Simulation summary

We ran GGA-PBEsol on cubic barium titanate (Pm3̄m) (-0.8% biaxial strain in the (001) plane) and found that its energy relative to the unstrained structure is 1.991 meV atom⁻¹ and its average in-plane stress (tensile positive) is -2.942 GPa.

When chromium vanadate-III is calculated with r²SCAN+rVV10 (remark: not the ground state), the magnetic moment per atom is 0.5 Bohr magnetons per atom.

When Ni₅AuSn₂ (Amm2) is calculated with GGA-PBE, the electronic density of states near the Fermi level (within about 0.2 eV) is 0.597 states/eV per atom.

When InScAsI (P-6m2) is calculated with rev-vdW-DF2, the electronic density of states near the Fermi level (within about 0.2 eV) is 0.404 states/eV per atom.

We ran GGA-PBEsol on AuCuHg₂Si₂ (F222) and found that its a is 5.309 Å, its length of lattice vector b is 8.335 Å, its c-axis lattice parameter is 9.559 Å, its mass density is 11.27 g/cm^3, its average nearest-neighbor distance ⟨dNN⟩ is 2.686 Å and its shortest center-to-vertex distance in the Au coordination polyhedron is 2.654 Å.

When Bi₃SbSeTe₅ (Cm) is calculated with r2SCAN meta-GGA, the V/N is 35 Å³/atom.

We ran GGA-PBEsol on barium manganese arsenide (I4/mmm) (-1% biaxial strain in the (001) plane) and found that its magnetic moment per atom is 0.0 Bohr magnetons per atom.

When HgZnTe₂ (P3m1) (on the lattice of CdZnTe2) is calculated with GGA-PBEsol, the average nearest-neighbor distance ⟨dNN⟩ is 2.680 Å and the average of the 4 shortest interatomic distances from the Hg site is 2.785 Å.